DFT results

* monoclinic ZnWO4, +2% [010] uniaxial strain, lateral dimensions fixed: PBE (remark: doubtful) hole effective mass (harmonic mean over directions) 2.411 m_0
* Zn7SSe6 (Imm2): PBEsol+D3 hole effective mass (harmonic mean over directions) 0.261 m_0
* Y2Al3BN6 (Cm), at 4.5 GPa: PBE (remark: doubtful) hole effective mass (harmonic mean over directions) 2.744 m_0
* Sr2HfZrO6 (Pmm2): PBE (remark: doubtful) hole effective mass (harmonic mean over directions) 1.737 m_0
* GeSi2O6 (C222), at p = 6 GPa: PBE+D3(BJ) (remark: doubtful) hole effective mass (harmonic mean over directions) 2.344 m_0
* Cs6OCl4 (R-3c), +1% uniaxial strain along [0001]: LDA hole effective mass (harmonic mean over directions) 4.971 m_0
* manganese aluminum telluride (MnAl2Te4) (Fmm2), (001)-plane biaxial strain: -2.4%: PBE (remark: doubtful) hole effective mass (harmonic mean over directions) 0.346 m_0
* cubic PbZrO3 (Pm-3m): SCAN (remark: doubtful) hole effective mass (harmonic mean over directions) 1.579 m_0
* ordered MoS0.25Se1.75 (Pm), uniaxial [100] strain of +2%: r2SCAN+D3(BJ) hole effective mass (harmonic mean over directions) 0.852 m_0, strain energy E_s 4.298 meV atom⁻¹, longitudinal stress in uniaxial tension (+) or compression (−) 3.374 GPa
* Li2PbGeS4 (I-4), (001)-plane biaxial strain: -2%: PBE+D3(BJ) hole effective mass (harmonic mean over directions) 0.989 m_0
* ordered Ba0.5Sr0.5ZrO3 (Amm2): SCAN (remark: doubtful) hole effective mass (harmonic mean over directions) 1.357 m_0
* cubic TlBr (Pm-3m), using the TlI cell parameters: PBE hole effective mass (harmonic mean over directions) 0.489 m_0; vs measured: unstrained TlBr (cubic, Pm-3m): hole mass 0.7 m_e (polaron)